DFT results

When PbSe (cubic, Fm-3m) is measured, the bulk modulus is 54 GPa (from single-crystal elastic constants). At the vdW-DF-cx level, lead selenide [Cmcm, No. 63] shows a bulk modulus of 40 GPa.
According to revPBE, ordered Hf0.2Zr0.8N [I4/m, No. 87] has a bulk modulus of 237 GPa.
At the rigid-ion Morse (force field) level, ordered Ba0.5Ca0.5ZrO3 [Fm-3m, No. 225] shows a bulk modulus of 183 GPa.
In the lab, GaN (wurtzite, P63mc) shows a bulk modulus of 210 GPa (Brillouin scattering). At the optB86b-vdW level, zinc-blende GaN [F-43m] shows a bulk modulus of 181 GPa.
According to DFT-PBE, sodium lanthanum titanate [P4/mmm, No. 123] has a bulk modulus of 177 GPa.
According to PET-OMat-S (machine-learned potential), IrCu [P-6m2] has a bulk modulus of 222 GPa.
According to PET-OMat-S (machine-learned potential), AgAl2Cu [Imm2, No. 44] has a bulk modulus of 98 GPa.
According to PET-OMAD-S (machine-learned potential), HfSi6V2 [C222, No. 21] has a bulk modulus of 160 GPa.